amorphous In-Zn oxide (In:Zn = 1:1), O atom (bonded to 2 In and 2 Zn at 1.98 to 2.17 Å), defect-free, quenched sample 6 by HSE06 on r2SCAN geometries (remark: such values missed their lab check; a learned potential made the glass; the sign means little, as η is near 1) → ¹⁷O quadrupolar coupling constant C_Q 3.23 MHz
amorphous In-Ga oxide (In:Ga = 1:1), O atom (bonded to 1 In and 2 Ga; 3.44 Å from the defect) at an O vacancy holding two H (charge +2; as one H on metal and a hydroxyl; the missing O was bonded to 2 In and 1 Ga; nearest metals Ga at 1.8 Å, In at 2.3 Å, In at 2.9 Å, In at 3.7 Å and Ga at 3.7 Å) by HSE06 on r2SCAN geometries (remark: such values missed their lab check; a learned potential made the glass) → ¹⁷O quadrupolar coupling constant C_Q 5.06 MHz
amorphous phase of In-Ga-Zn-O with 1:2:1 cation stoichiometry, O atom (bonded to 1 In, 1 Ga and 1 Zn; 2.83 Å from the defect) at an O vacancy holding two H (charge 0; as two H on metals; the missing O was bonded to 1 In, 1 Ga and 1 Zn; nearest metals Zn at 1.8 Å, Ga at 2.1 Å, In at 2.6 Å, Ga at 3.1 Å and Ga at 3.2 Å) by DFT-r2SCAN (remark: such values missed their lab check; a learned potential made the glass) → ¹⁷O quadrupolar coupling constant C_Q 5.92 MHz, asymmetry parameter of the nuclear quadrupole interaction 0.32
non-crystalline In-Ga oxide of metal composition In:Ga = 1:5, O atom (bonded to 3 Ga at 1.84 to 1.88 Å), defect-free, melt-quenched sample 5 by DFT-r2SCAN (remark: such values missed their lab check; a learned potential made the glass) → ¹⁷O quadrupolar coupling constant C_Q 4.70 MHz, asymmetry parameter of the nuclear quadrupole interaction 0.38
amorphous phase of In-Ga-Zn-O with 1:4:1 cation stoichiometry, O atom (bonded to 3 Ga at 1.87 to 1.92 Å), defect-free, melt-quenched sample 7 by DFT-r2SCAN (remark: such values missed their lab check; a learned potential made the glass) → ¹⁷O quadrupolar coupling constant C_Q 5.74 MHz, asymmetry parameter of the nuclear quadrupole interaction 0.14
amorphous phase of In-Ga-Zn-O with 3:2:1 cation stoichiometry, O atom (neighbours In at 2.01 Å (which has 5 O), In at 2.11 Å (5 O), In at 2.19 Å (5 O); 2.63 Å from the defect) at an O vacancy (charge +2; the missing O was bonded to 3 In and 1 Ga; nearest metals In at 2.3 Å, In at 2.4 Å, Ga at 2.4 Å, In at 2.5 Å and Ga at 3.7 Å) by HSE06 on r2SCAN geometries (remark: such values missed their lab check; a learned potential made the glass) → ¹⁷O quadrupolar coupling constant C_Q -4.17 MHz, asymmetry parameter of the nuclear quadrupole interaction 0.86
non-crystalline In-Ga oxide of metal composition In:Ga = 1:2, O atom (bonded to 3 In and 1 Ga; 3.27 Å from the defect) at an O vacancy (charge +2; the missing O was bonded to 1 In and 2 Ga; nearest metals In at 2.4 Å, Ga at 2.5 Å, Ga at 2.6 Å, Ga at 2.8 Å and Ga at 3.2 Å) by HSE06 on r2SCAN geometries (remark: such values missed their lab check; a learned potential made the glass; includes a lasting rearrangement of the glass) → ¹⁷O quadrupolar coupling constant C_Q -1.31 MHz
non-crystalline Ga-Zn oxide of metal composition Ga:Zn = 5:1, O atom (bonded to 2 Ga and 1 Zn at 1.83 to 2.03 Å), defect-free, melt-quenched sample 6 by DFT-r2SCAN (remark: such values missed their lab check; a learned potential made the glass) → ¹⁷O quadrupolar coupling constant C_Q 3.99 MHz, asymmetry parameter of the nuclear quadrupole interaction 0.46
amorphous phase of In-Ga-Zn-O with 3:1:2 cation stoichiometry, O atom (bonded to 3 In and 1 Zn; to 4 In without the defect; 3.84 Å from the defect) at two interstitial H from a split H2 (charge 0; as one H on metal and a hydroxyl; the metals nearest to either H are Zn at 1.6 Å, Zn at 1.9 Å, Ga at 2.3 Å, Zn at 2.5 Å and In at 2.7 Å) by HSE06 on r2SCAN geometries (remark: such values missed their lab check; a learned potential made the glass; includes a lasting rearrangement of the glass) → ¹⁷O quadrupolar coupling constant C_Q 2.59 MHz
amorphous phase of In-Ga-Zn-O with 5:1:6 cation stoichiometry, O atom (bonded to 1 In, 1 Ga and 1 Zn; to 1 In, 1 Ga and 2 Zn without the defect; 1.94 Å from the defect) at an O vacancy holding one H (charge +1; as H on metal; the missing O was bonded to 2 In and 2 Zn; nearest metals Zn at 2.0 Å, In at 2.1 Å, In at 2.1 Å, Ga at 3.7 Å and Ga at 3.7 Å) by DFT-r2SCAN (remark: such values missed their lab check; a learned potential made the glass; includes a lasting rearrangement of the glass) → ¹⁷O quadrupolar coupling constant C_Q 3.33 MHz, asymmetry parameter of the nuclear quadrupole interaction 0.74
amorphous Ga2O3, O atom (bonded to 4 Ga; 3.04 Å from the defect) at interstitial H (charge +1; as a hydroxyl; nearest metals Ga at 2.4 Å, Ga at 2.5 Å, Ga at 2.5 Å, Ga at 2.6 Å and Ga at 3.0 Å) by DFT-r2SCAN (remark: such values missed their lab check; a learned potential made the glass) → ¹⁷O quadrupolar coupling constant C_Q -3.68 MHz, asymmetry parameter of the nuclear quadrupole interaction 0.65
low-density a-InGaZnO4 model with ρ = 5.24 g·cm⁻³, O atom (bonded to 2 In and 2 Ga; to 2 In and 1 Ga without the defect; 2.57 Å from the defect) at an O vacancy holding two H (charge 0; as two H on metals; the missing O was bonded to 1 In, 1 Ga and 1 Zn; nearest metals Ga at 1.7 Å, Zn at 2.0 Å, In at 2.6 Å, Zn at 3.0 Å and In at 3.6 Å) by HSE06 on r2SCAN geometries (remark: such values missed their lab check; a learned potential made the glass; includes a lasting rearrangement of the glass) → ¹⁷O quadrupolar coupling constant C_Q 4.11 MHz
amorphous Ga-Zn oxide (Ga:Zn = 2:1), O atom (bonded to 2 Ga and 3 Zn at 1.93 to 2.30 Å), defect-free, quenched sample 8 by HSE06 on r2SCAN geometries (remark: such values missed their lab check; a learned potential made the glass) → ¹⁷O quadrupolar coupling constant C_Q 1.90 MHz
non-crystalline In-Zn oxide of metal composition In:Zn = 1:2, O atom (bonded to 1 In and 3 Zn; 2.54 Å from the defect) at an O vacancy with one H 2.6 Å away (charge -1; as H on metal; the missing O was bonded to 2 In and 1 Zn; the metals nearest to the vacant site are Zn at 1.7 Å, In at 1.7 Å, In at 1.9 Å, In at 3.2 Å and Zn at 3.7 Å) by HSE06 on r2SCAN geometries (remark: such values missed their lab check; a learned potential made the glass; metals trap two of the electrons, and in HSE06 such forms are almost never as stable as charge +1) → ¹⁷O quadrupolar coupling constant C_Q 1.16 MHz
amorphous phase of In-Ga-Zn-O with 3:1:1 cation stoichiometry, O atom (bonded to 3 In; 2.27 Å from the defect) at an O vacancy (charge +2; the missing O was bonded to 3 In and 1 Zn; nearest metals Zn at 2.1 Å, In at 2.3 Å, In at 2.4 Å, In at 2.6 Å and Ga at 3.8 Å) by LAK on r2SCAN geometries (remark: such values missed their lab check; a learned potential made the glass) → ¹⁷O quadrupolar coupling constant C_Q 5.25 MHz
amorphous In-Ga-Zn oxide (In:Ga:Zn = 2:3:1), O atom (bonded to 2 In and 1 Ga; 3.02 Å from the defect) at an O vacancy holding one H (charge -1; as H on metal; the missing O was bonded to 1 In, 1 Ga and 1 Zn; nearest metals In at 1.8 Å, Zn at 2.1 Å, Ga at 2.3 Å, In at 3.2 Å and In at 3.3 Å) by HSE06 on r2SCAN geometries (remark: such values missed their lab check; a learned potential made the glass; it may ionize in a larger cell; metals trap two of the electrons, and in HSE06 such forms are almost never as stable as charge +1; includes a lasting rearrangement of the glass) → ¹⁷O quadrupolar coupling constant C_Q 3.63 MHz